First-principles data

[r²SCAN] B2 MgAu (space group Pm-3m) (remark: not checked against measurements): ballistic conductance per unit area across the (001) plane = 0.818 ×10¹⁵ S/m², ballistic conductance per unit area across the (110) plane = 0.851 ×10¹⁵ S/m², ballistic conductance per unit area across the (111) plane = 0.897 ×10¹⁵ S/m², orientation-averaged ballistic conductance per unit area = 0.853 ×10¹⁵ S/m²
[transition-state theory on rev-vdW-DF2//r2SCAN+rVV10] otherwise H-covered Si(001)-2×1, reaction SiH3Cl(g) → SiH3* + Cl* (dissociative adsorption; SiH3 goes to the Ge atom and Cl to the Si atom) at the two atoms of one dimer (bare Si and bare Ge), 2.36 nm² cell (remark: r2SCAN+rVV10 missed its lab check on barriers): log10 k_ads→TS (k in s⁻¹) at 800 °C = 10.6, log10 k_ads→TS (k in s⁻¹) at 1000 °C = 10.8
[CCSD(T)//ωB97X-D3(BJ)] the gas-phase dissociation ReOBr → ReBr + O (remark: not checked against measurements; some of this molecule's thresholds have a large triples correction; includes a large, rough spin-orbit shift; a ground state's spin is unsure): BDE at 0 K = 6.64 eV
[ωB97X-D3(BJ)] gaseous GeCl2(NEt2), name: dichloro(diethylamido)germanium: center–ligand internuclear distance R(Ge–Cl) = 2.170 angstrom, d(Ge–N) = 1.826 angstrom, angle Cl-Ge-Cl = 108 degrees, Cl-Ge-N bond angle (min.) = 105 degrees, largest Cl–Ge–N bond angle = 106 degrees
[r2SCAN+rVV10] RuCp2 adsorbed on bare Mo(110), coverage 0.89 per nm², intact (remark: partly dissociated, with a bond stretched by over 18%): q_ads (Bader, net) = -1.82 e, ΔΦ = -1.11 eV
[transition-state theory on HSE06-D3(BJ)//r2SCAN+rVV10 with a ωB97M-V cluster correction] SiO2 (amorphous, OH surface density 4.1/nm²), etch step (*O)3Si(OH) + H3PO4(g) → (*O)2Si(OH)(OPO(OH)2) + *OH (H3PO4 breaking the Si-O back bond), scission of the 1.65 Å bond at the Si with starting Si-O bonds of 1.59, 1.62, 1.64 and 1.65 Å, in-plane cell area 1.45 nm² (remark: r2SCAN+rVV10 missed its lab check on barriers; a higher saddle may lie on the way; one patch of a glass that a learned potential made; one site of one small amorphous model; the surface is metastable, as it has a lower form): log₁₀ of the barrier-crossing rate (s⁻¹ per free site) from the gas phase at 600 °C and 1 Torr = 1.2, log10 of the elementary-step rate constant in s⁻¹ from the adsorbed state at T = 25 °C = -6.3, log10 of the elementary-step rate constant in s⁻¹ from the adsorbed state at T = 250 °C = 1.8, log10 of the elementary-step rate constant in s⁻¹ from the adsorbed state at T = 600 °C = 6.1
[rev-vdW-DF2//r2SCAN+rVV10] H-passivated Si(100)-2×1 with each dimer atom bonded to one H, reaction Si-H* + Si(nPr)(OMe)3 → Si-OMe* + SiH(nPr)(OMe)2 (Si(nPr)(OMe)3 = trimethoxy(propyl)silane), surface cell area 1.18 nm² (remark: r2SCAN+rVV10 missed its lab check on barriers): surface reaction barrier starting from the adsorbed state = 1.25 eV, transition-state energy relative to the separated reactants = 0.74 eV
[harmonic transition-state theory on RPBE//rev-vdW-DF2] reaction Ir(EtCp)(cod)* → Ir(cyclo[C(CHCH3)CHCHCHCH])(cod)* + H* on Ir(111) precovered with 7.4 O per nm², 1.61 nm² cell, cod: 1,5-cyclooctadiene (remark: may be too fast, as any rise to the separated fragments isn't counted): log10 of the reactive sticking probability at 300 °C, assuming no blocking by the layer = -19.1